Calculated properties

Task: estimate the RPBE//rev-vdW-DF2 result for the decomposition of *CH2C(C)CH to *CH2CC and *CH on CN-modified Ru(0001) (CN coverage 3.9 nm⁻²) (periodic surface cell of 1.02 square nanometres) (remark: not checked against measurements; the layer rearranges into a higher form than its reference, and a lower one may exist).
Answer: reaction energy with each species adsorbed separately -0.31 eV